* TaTi₃S₈ in R3̄m: r2SCAN+rVV10 width of hyperbolic range 0.14 eV, mean interband ε2 from 800 to 2500 nm 5.5
* RhPdSn in P63/mmc: DFT (r2SCAN) width of hyperbolic range 0.00 eV, mean interband ε2 from 800 to 2500 nm 33